First-principles data

NV⁻ in diamond (ε = (+1.5, −0.5, 0)%, [¹³C] = 1.45%)
functional: r2SCAN with core polarisation
¹³C Fermi contact term at C1: 139 MHz